Calculated properties

Cs4Rb2Zn2O5 in C2/m
functional: r2SCAN
effective mass of electrons at an angle of 4° to [101]: 0.36 mₑ
effective electron mass in the b direction: 0.40 mₑ
effective mass of electrons at an angle of 3° to [10−1]: 0.48 mₑ

AuIrTe2 in R-3m
functional: r²SCAN+rVV10
ab-plane effective electron mass: 0.35 mₑ
c-axis electron effective mass: 0.22 mₑ

Cs2F12Mo3Na in R-3m
functional: r²SCAN+U
ab-plane effective electron mass: 0.99 mₑ
c-axis electron effective mass: 1.7 mₑ

Br5Cs3Eu2I2 in I4/mmm
functional: r²SCAN+rVV10
ab-plane effective electron mass: 0.40 mₑ